Computed values

Compound, Space group, System, Functional, Remark, Calculated band gap [eV]
Ca4Pt2Pd, "R-3m, rhombohedral", -, HISS+SOC, -, 0.0
Cd2Zn3Te2Se3, "Cm, monoclinic", -, HSE, -, 0.9
Hf4RhPd, "Cmmm, orthorhombic", "(100) face, 9.2 Å thick film", HSE, -, 0.0
Y3Ag3Si2Ge, "P-62m, hexagonal", "(10-10) face, 12.1 Å thick film", HSE, -, 0.0
Ba3SeTe2, "P-3m1, trigonal", -, evGW0@PBEsol, -, 2.6
Cu2NiO3, "Pmmn, orthorhombic", -, r²SCAN, not the ground state, 0.0
Pb5SSe3Te, Cm, "(010) surface, 6.5 Å film", HSE, -, 1.1
Mg2AgGaSe4, "I-42m, tetragonal", -, HSE, -, 2.5
TiRu3Al2, -, "(010) film, around 13 Å thick, {110} surface in the parent cubic setting, substitutional Ge on the outermost Al sites", HSE, -, 0.0
Ni3Ge2, R-3m, "(0001) surface, 18.3 Å film", HSE, -, 0.0
Mg2Zn4Se2S3Te, Cm, -, GGA-PBEsol, -, 1.0
Cd5SSe2Te2, "Cm, monoclinic", "(010) face, 6.6 Å thick film", HISS, -, 2.6
Na2Li2CaBi2, "R-3m, rhombohedral", "(11-20) face, 4.9 Å thick film", HSE, -, 0.8
Sr3Zn3Ga, "P-1, triclinic", "(001) face, 14.6 Å thick film", rev-vdW-DF2, -, 0.0
BaPd2Ga, "P63/mmc, hexagonal", "(10-10) face, 11.4 Å thick film", HSE, -, 0.0
Tl2O2ClBr, "Pmm2, orthorhombic", "sheet, 3-layer stack", r2SCAN+D3(BJ), -, 0.7
FeCoPd2AsP, "I212121, orthorhombic", -, OFR2, -, 0.0
Sr2Ca2Bi2S, "I4/mmm, tetragonal", "(100) face, 5.2 Å thick film", BEEF-vdW, -, 0.9
Mg4Au3Ga, P4/mmm, "(110) surface, 11.6 Å film", r2SCAN+SOC, -, 0.0
B19 WIr, -, "(001) face, 4.8 Å thick film", r²SCAN, -, 0.0
K2Pd3Se4, "Fmmm, orthorhombic", -, HSE, -, 1.4
ordered BaS0.2Se0.8, "Immm, orthorhombic", "(100) face, 6.9 Å thick film", HSE, -, 1.9
Sr3In2As4, "C2/m, monoclinic", -, LAK, -, 0.7
Al8Si, "I4/mmm, tetragonal", "(101) face, 7.2 Å thick film", HSE, -, 0.0
PdNiSb, "F-43m, cubic", "(110) face, 4.1 Å thick film", WC, -, 0.0
MnFeAlB2, "C2/m, monoclinic", -, GGA-PBEsol, -, 0.0
MgIrZn, -, "(110) film, t ≈ 9 Å, outermost Mg atoms replaced with In", HSE, -, 0.0
Sn2Si4GeC, "Pm, monoclinic", -, HSE, -, 0.0
Nb6MoRu, "I4/mmm, tetragonal", -, HSE, -, 0.0
IrCo4, "I4/m, tetragonal", "(101) face, 8.9 Å thick film", PBEsol+DMFT, -, 0.0
Ru4RhNi, "P3m1, trigonal", "(11-20) face, 4.0 Å thick film", HISS, -, 0.0
FeAuSb4, P21/c, "(010) surface, 6.4 Å film", PBEsol+DMFT, -, 0.0